First-principles data

We ran DD-PBE0 on HSE06 geometries on the point defect Co_Ti in anatase titanium dioxide (charge +2, spin 3/2, about C1 symmetry, nucleus: O with 1 Co at 1.83 Å and 2 Ti at 2.16 to 2.32 Å, 1.83 Å from the atom with the most spin) (remark: a lower, rearranged state exists) and found that its isotropic ¹⁷O hyperfine coupling a is -17.1 MHz, its axial ¹⁷O hyperfine coupling b (A∥ = a + 2b) is -40.1 MHz, its quadrupole coupling eQVzz/h of ¹⁷O is -10.9 MHz and its net spin on the atom (in its Voronoi cell) is 0.790 electrons.
When N on O's site next to Ti on Hf's site in HfZrO4 in Pc (polar orthorhombic phase, Hf and Zr in alternate (001) planes, charge +1, on the O site with 2 Hf at 2.04 to 2.14 Å and 1 Zr at 2.17 Å) is calculated with r2SCAN (remark: such values missed their lab check), the initial-state O 1s binding-energy shift from the perfect crystal (one atom 3.1 Å from the defect's centre) is 0.06 eV, the initial-state O 1s binding-energy shift from the perfect crystal (one atom 3.4 Å from the defect's centre) is 0.10 eV, the initial-state O 1s binding-energy shift from the perfect crystal (mean over 2 atoms 3.5 Å from the defect's centre) is 0.12 eV, the initial-state O 1s binding-energy shift from the perfect crystal (one atom 3.7 Å from the defect's centre) is 0.30 eV, the initial-state O 1s binding-energy shift from the perfect crystal (one atom 4.2 Å from the defect's centre, the lower in value of 2 sorts there) is 0.24 eV and the initial-state O 1s binding-energy shift from the perfect crystal (one atom 4.2 Å from the defect's centre, the higher in value of 2 sorts there) is 0.33 eV.
When the band of the N-H stretch of hydrogen-bonded NH2 bonded to Si (one mode per cell) at the reacting site before the step N-HfCl(NH2)2* + NH3 → N-Hf(NH2)3* + HCl (earlier: HfCl4 binds at N-H and loses Cl as HCl, then NH3 replaces the grafted group's Cl with NH2, releasing HCl (twice)) on β-Si3N4(0001) with NH2 and NH coverages of 6.0 and 6.0 nm⁻² (supercell cross-section 1.5 nm²) is calculated with PBEsol (remark: such values missed their lab check in r2SCAN+rVV10), the harmonic wavenumber is 3034 cm-1.
We ran rev-vdW-DF2//r2SCAN+rVV10 on the reaction CCl4(g) → CCl3* + Cl* (dissociative adsorption; CCl3 goes to the P atom and Cl to the In atom) at two bonded surface atoms (bare In and bare P) on (111)A-oriented InP with a clean 2×2 surface (periodic surface cell, 1.80 nm²) (remark: r2SCAN+rVV10 missed its lab check on barriers) and found that its activation barrier (from the adsorbed state) is 0.45 eV, its transition-state energy (relative to the separated reactants) is 0.05 eV, its reverse barrier is 1.00 eV and its overall barrier (largest rise from any state to a later one) is 0.45 eV.